Calculated properties

With MACE-MPA-0 (machine-learned potential), we obtain for Sb3Se2Te2 [#12] a shear modulus (Hill average) of 10.76 GPa, a Young's modulus (Hill average) of 26.40 GPa and a Poisson's ratio (Hill average) of 0.226.
With EAM (force field), we obtain for AlCoTi [#63] (remark: doubtful: it relaxed to a cell whose proportions differ from the given one's by over 8%) a shear modulus (Hill average) of 40.21 GPa, a Young's modulus (Hill average) of 108.9 GPa, a Poisson's ratio (Hill average) of 0.354, a longitudinal speed of sound in a polycrystal of 6.014 km/s, a transverse speed of sound in a polycrystal of 2.860 km/s and an elastic Debye temperature of 387.8 K.
Calculations on BaCd2Rb2S4 [#12] with PET-MAD-S 1.6 (machine-learned potential) yield a shear modulus (Hill average) of 9.35 GPa, a Young's modulus (Hill average) of 23.66 GPa, a highest zone-centre vibration of the computed cell of 286.2 cm⁻¹, a Poisson's ratio (Hill average) of 0.265, a longitudinal speed of sound in a polycrystal of 2.733 km/s and a transverse speed of sound in a polycrystal of 1.545 km/s.
With PET-MAD-S 1.6+D3(BJ) (machine-learned potential), we obtain for MgAg2SiS4 [I-42m] a shear modulus (Hill average) of 14.66 GPa, a Young's modulus (Hill average) of 40.80 GPa, an elastic constant C11 of 74.18 GPa, an elastic constant C12 of 56.96 GPa, an elastic constant C13 of 54.20 GPa and an elastic constant C33 of 85.29 GPa.
Calculations on Cs2K4PdPt3Rb2Te8 [#1] with MACE-MPA-0 (machine-learned potential) yield a shear modulus (Hill average) of 7.02 GPa, a Young's modulus (Hill average) of 18.97 GPa, a highest zone-centre vibration of the computed cell of 178.8 cm⁻¹, an energy of mixing from CsRbK2Pt2Te4 and CsRbK2Pd2Te4 in the C2 structure of -1.111 meV/atom, a Poisson's ratio (Hill average) of 0.351 and a longitudinal speed of sound in a polycrystal of 2.407 km/s.
With MACE-MPA-0 (machine-learned potential), we obtain for Pt2AgTe3 [P-3m1] a shear modulus (Hill average) of 13.68 GPa, a Young's modulus (Hill average) of 37.67 GPa, an elastic constant C11 of 96.99 GPa, an elastic constant C12 of 43.31 GPa, an elastic constant C13 of 36.82 GPa and an elastic constant C33 of 54.97 GPa.
With GGA-PBEsol, we obtain for Sr6ZrO8 [Fm-3m] a shear modulus (Hill average) of 58.52 GPa, a Young's modulus (Hill average) of 145.1 GPa, an elastic constant C11 of 176.7 GPa and an elastic constant C12 of 51.11 GPa.
With MACE-MPA-0 (machine-learned potential), we obtain for Al3Ga2O8 [#12] a shear modulus (Hill average) of 70.13 GPa, a Young's modulus (Hill average) of 183.2 GPa, a Poisson's ratio (Hill average) of 0.306, a longitudinal speed of sound in a polycrystal of 7.549 km/s, a transverse speed of sound in a polycrystal of 3.993 km/s and an elastic Debye temperature of 614.4 K.
Calculations on Rh2SnTi [#139] with PET-MAD-S 1.6 (machine-learned potential) yield a shear modulus (Hill average) of 67.84 GPa, a Young's modulus (Hill average) of 180.1 GPa, an elastic constant C11 of 233.1 GPa, an elastic constant C12 of 146.8 GPa, an elastic constant C13 of 131.8 GPa and an elastic constant C33 of 281.4 GPa.
With PET-OMAD-S (machine-learned potential), we obtain for CsRbTe3 [#36] a shear modulus (Hill average) of 8.40 GPa, a Young's modulus (Hill average) of 21.47 GPa, a Poisson's ratio (Hill average) of 0.278, a longitudinal speed of sound in a polycrystal of 2.366 km/s, a transverse speed of sound in a polycrystal of 1.311 km/s and an elastic Debye temperature of 126.2 K.
With SevenNet-0 (machine-learned potential), we obtain for CdNaO2Rb [#15] a shear modulus (Hill average) of 12.69 GPa, a Young's modulus (Hill average) of 34.54 GPa, a Poisson's ratio (Hill average) of 0.361, a longitudinal speed of sound in a polycrystal of 3.620 km/s, a transverse speed of sound in a polycrystal of 1.688 km/s and an elastic Debye temperature of 212.6 K.
Calculations on Ni2CuAl [Pmmm] with PET-OMat-S (machine-learned potential) yield a shear modulus (Hill average) of 72.52 GPa, a Young's modulus (Hill average) of 190.1 GPa, a Poisson's ratio (Hill average) of 0.311, a longitudinal speed of sound in a polycrystal of 5.948 km/s, a transverse speed of sound in a polycrystal of 3.117 km/s and an elastic Debye temperature of 459.0 K.
With MACE-MPA-0 (machine-learned potential), we obtain for ordered Hf0.5Ti1.5Ru [#38] a shear modulus (Hill average) of 65.85 GPa, a Young's modulus (Hill average) of 174.8 GPa, a highest zone-centre vibration of the computed cell of 292.0 cm⁻¹, an energy of mixing from Hf2Ru and Ti2Ru in the I4/mmm structure of 28.18 meV/atom, a Poisson's ratio (Hill average) of 0.327 and a longitudinal speed of sound in a polycrystal of 5.325 km/s.
With SevenNet-l3i5 (machine-learned potential), we obtain for In5MgNi6 [#12] a shear modulus (Hill average) of 15.97 GPa, a Young's modulus (Hill average) of 45.84 GPa, a Poisson's ratio (Hill average) of 0.435, a longitudinal speed of sound in a polycrystal of 4.032 km/s, a transverse speed of sound in a polycrystal of 1.365 km/s and an elastic Debye temperature of 186.0 K.
Calculations on MoRh3Zn2 [#123] with PET-OMAD-S (machine-learned potential) yield a shear modulus (Hill average) of 89.10 GPa, a Young's modulus (Hill average) of 234.2 GPa, an elastic constant C11 of 336.7 GPa, an elastic constant C12 of 127.8 GPa, an elastic constant C13 of 181.8 GPa and an elastic constant C33 of 243.4 GPa.
With SevenNet-0 (machine-learned potential), we obtain for Ag5Al7 [#65] a shear modulus (Hill average) of 10.33 GPa, a Young's modulus (Hill average) of 29.85 GPa and a Poisson's ratio (Hill average) of 0.444.
Calculations on zinc-blende ScN [F-43m] with PET-OMat-S (machine-learned potential) yield a shear modulus (Hill average) of 48.98 GPa, a Young's modulus (Hill average) of 131.5 GPa, an elastic constant C11 of 176.1 GPa, an elastic constant C12 of 120.0 GPa, an elastic constant C44 of 71.14 GPa and a Poisson's ratio (Hill average) of 0.342.
Calculations on Au2Ba2OSr2 [#139] with MACE-MPA-0 (machine-learned potential) yield a shear modulus (Hill average) of 9.31 GPa, a Young's modulus (Hill average) of 25.25 GPa, an elastic constant C11 of 55.17 GPa, an elastic constant C12 of 16.39 GPa, an elastic constant C13 of 21.82 GPa and an elastic constant C33 of 36.86 GPa.
Calculations on CdGa4SSb4 [#160] with MACE-MPA-0+D3(BJ) (machine-learned potential) yield a shear modulus (Hill average) of 22.35 GPa, a Young's modulus (Hill average) of 58.87 GPa, an elastic constant C11 of 90.67 GPa, an elastic constant C12 of 38.67 GPa, an elastic constant C13 of 30.43 GPa and an elastic constant C33 of 102.8 GPa.
Calculations on Ti8Al2CN5 [P-3m1] with MACE-MPA-0 (machine-learned potential) yield a shear modulus (Hill average) of 143.7 GPa, a Young's modulus (Hill average) of 349.7 GPa, an elastic constant C11 of 395.8 GPa, an elastic constant C12 of 105.8 GPa, an elastic constant C13 of 118.3 GPa and an elastic constant C33 of 377.1 GPa.
Calculations on BGaP2 [#65] with GGA-PBEsol yield a shear modulus (Hill average) of 65.24 GPa, a Young's modulus (Hill average) of 162.5 GPa, a highest zone-centre vibration of the computed cell of 750.0 cm⁻¹, an energy of mixing from GaP and BP in the P42/mnm structure of 138.5 meV/atom, a Poisson's ratio (Hill average) of 0.245 and a Vickers hardness (empirical estimate) of 9.852 GPa.
Calculations on CuFe2Ti2Zr [#107] with PET-OMat-S (machine-learned potential) yield a shear modulus (Hill average) of 49.81 GPa, a Young's modulus (Hill average) of 133.7 GPa, a highest zone-centre vibration of the computed cell of 281.3 cm⁻¹, an energy of mixing from Zr3Fe2Cu and Ti3Fe2Cu in the P4/mmm structure of 30.83 meV/atom, a Poisson's ratio (Hill average) of 0.343 and a longitudinal speed of sound in a polycrystal of 5.480 km/s.
Calculations on MoO12Y6 [#148] with GGA-PBEsol yield a shear modulus (Hill average) of 69.14 GPa, a Young's modulus (Hill average) of 180.3 GPa, an elastic constant C11 of 241.2 GPa and an elastic constant C12 of 123.3 GPa.
Calculations on Cu4PdPt4 [#139] with PET-OMAD-S (machine-learned potential) yield a shear modulus (Hill average) of 62.13 GPa, a Young's modulus (Hill average) of 169.6 GPa, an elastic constant C11 of 310.3 GPa, an elastic constant C12 of 135.8 GPa, an elastic constant C13 of 182.2 GPa and an elastic constant C33 of 260.2 GPa.